First-principles data

## Ti3C2As in P6_3/mmc, hexagonal
linear response in r²SCAN results
electron-phonon coupling constant: 0.86

## Y2CaTe4 in C2/m, monoclinic
r2SCAN results
K_0: 30 GPa

## perovskite CrSmO3
r²SCAN+U results
remark: 4f moments left out
maximum local magnetic moment: 2.38 Bohr magnetons
volume magnetization μ_0M: 0.00 T
min(E_non-FM) − E_FM: -37 meV per magnetic atom

## Ag2CdGeS4 in Pmn21
r2SCAN results
volume per atom: 23 Å³/atom

## AlNd3O6 in Cmc2_1, orthorhombic
r2SCAN results
K_0: 139 GPa

## Pd3Sc2Y in P4/mmm, tetragonal
Meep, on r²SCAN results
contrast for dense lines and spaces on the mask: 93.0 %
best focus (BF) difference between two pitches on the photomask: 10.0 nm

## Hg3SeS2 in Cc
HSE06 results
calculated direct band gap: 0.15 eV
calculated E_g^SOC: 0.11 eV
crystallographic density D_x: 7.61 g/cm3
decomposition energy (negative if stable): 3 meV/atom

## La2ZnIrO6 in P21/c, gap: own
r²SCAN, with independent particles results
thickness needed to block 193 nm light to OD 3: 86 nm
n_film(193 nm): 2.39
imaginary part of the film's refractive index at 193 nm: 1.21

## defect chalcopyrite CdGa2Te4 in I-4
r²SCAN+rVV10 results
aa component of the lattice thermal conductivity tensor at 300 K (BTE with r2SCAN force constants): 3.32 W/(m·K)
r2SCAN lattice thermal conductivity κ_L in the b direction at 300 K from the phonon Boltzmann equation: 3.32 W/(m·K)
lattice thermal conductivity along the c axis at 300 K (BTE, r2SCAN): 3.84 W/(m·K)
mean free path above which phonons carry half of the heat at 300 K (Boltzmann transport, r²SCAN): 76.8 nm
Tr(κ_L)/3 of the isotopically pure material at 300 K (BTE, r2SCAN functional): 3.55 W/(m·K)
Γ_4ph/Γ_total of heat-carrying phonons at 300 K (r2SCAN, BTE): 10.0 %

## Nb4TiC4 in C2/m, monoclinic
r2SCAN results
crystallographic density D_x: 7.14 g/cm3
decomposition energy (negative if stable): -16 meV/atom
cohesive energy of the solid: 7.53 eV/atom
density of states at the Fermi level: 0.28 per eV per atom

## (121) HgMgGe2P4 surface in I-4, tetragonal
r2SCAN results
surface formation energy: 0.8 J/m²

## Nb2ZnBa3O9 in P-3m1, trigonal
r2SCAN results
volume per atom: 14 Å³/atom